{"compound": "SrPt2Cd3", "space_group": "P6/mmm", "method": "hybrid DFT (HSE06)", "V/N [Å³/atom]": 22}
{"compound": "In₂SrF₄", "space_group": "I4/mmm", "method": "rVV10", "electron effective mass m* [mₑ]": 0.47}
{"compound": "Fe3Sn", "space_group": "Immm", "method": "DFT (LDA)", "density of electronic states g(E) within roughly 0.4 eV on either side of the Fermi level [states/eV per atom]": 0.982, "spin polarization near E_F [%]": -26.39, "maximum site-projected spin moment [Bohr magnetons]": 2.522, "expt.": "Fe3Sn (D0_19, P63/mmc): ordered moment = 2.27 μB (for Fe, 77 K)"}
{"compound": "sulfur", "space_group": "Cmcm", "system": "at 6 GPa", "method": "r2SCAN+D3(BJ)", "remark": "without LO-TO splitting", "highest-frequency Γ mode without LO–TO splitting [1/cm]": 764, "expt.": "S (orthorhombic (rhombic), Fddd) at ambient pressure: highest zone-centre phonon = 477 cm⁻¹ (100 K, Raman-active Ag internal mode, Raman scattering)"}
{"compound": "HgSbP", "space_group": "P3m1", "method": "RPA@r2SCAN", "remark": "doubtful: it includes the strain energy of another functional's geometry", "ΔE_f [eV per atom]": 0.1}
{"compound": "Na₃TeO₄Cl", "space_group": "P4̄3m", "method": "hybrid DFT (HSE06)", "theoretical minimum direct band gap [eV]": 4.716}
{"compound": "Zr₄GaC₂S", "space_group": "P6̄m2", "method": "SevenNet-0 (machine-learned potential)", "lowest zone-center optical phonon frequency (negative if imaginary) [1/cm]": 59.27}
{"compound": "AlSbSiS", "space_group": "P3m1", "method": "rev-vdW-DF2", "electron effective mass m* [mₑ]": 0.23}